Simulation summary

DFT (PBEsol) predicts that a (110) film of RuPdGa2 (about 9 Å thick, with Al for the outermost Ga) has a vacuum work function of 4.9 eV.
r2SCAN+SOC predicts that the tetragonal BiS4Sr3 (100) surface in I4/mmm (thickness t = 9.0 Å) (remark: doubtful) has a vacuum work function of 2.9 eV.
hybrid DFT (HSE06) predicts that the orthorhombic Al2PdTi3 (100) surface in Cmmm (thickness t = 3.8 Å) has a vacuum work function of 3.8 eV.
DFT (PBEsol) gives a neutral H vacancy (10-fold site) in a sheet of LuH2Br (32-atom cell) (remark: doubtful) a vacuum work function of 4.1 eV.
DFT (PBEsol) predicts that Bi_Zr in a sheet of HfS2Se2Zr (16.7% Bi-doped) has a vacuum work function of 6.1 eV.
HSEsol predicts that a (100) slab of C2TaV (~13 Å thick, outermost V replaced by W) has a vacuum work function of 4.1 eV.
hybrid DFT (HSE06) gives the cubic AlMgNiRu (110) surface in F-43m (thickness t = 12.6 Å) a vacuum work function of 4.4 eV.
hybrid DFT (HSE06) gives the tetragonal CoGaMn (100) surface in I4mm (thickness t = 7.4 Å) a vacuum work function of 3.7 eV.
BLYP predicts that the orthorhombic LaNi2Zn5 (010) surface in Immm (thickness t = 7.2 Å) has a vacuum work function of 2.8 eV.
DFT (PBEsol) gives a (110) slab of AuCuMgY (~7 Å thick, outermost Au replaced by Li) a vacuum work function of 3.2 eV.
GAM predicts that the (10-11) surface of BaFe2H6 in P6/mmm (12.3 Å film) has a vacuum work function of 3.5 eV.
hybrid DFT (HSE06) gives the rhombohedral Au2SbSn (11-20) surface in R-3m (thickness t = 4.1 Å) a vacuum work function of 4.3 eV.
SOGGA predicts that the (10-10) surface of Y3AsS2 in P-3m1 (13.6 Å film) has a vacuum work function of 3.4 eV.
DFT (PBEsol) predicts that the rhombohedral Ag2AlCu4 (11-20) surface in R3m (thickness t = 5.5 Å) has a vacuum work function of 4.3 eV.
hybrid DFT (HSE06) gives the tetragonal GaMg4Sn5 (110) surface in P4/mmm (thickness t = 7.1 Å) a vacuum work function of 4.0 eV.
DFT (LDA) predicts that the trigonal Li2N2U (11-20) surface in P-3m1 (thickness t = 6.9 Å) has a vacuum work function of 2.8 eV.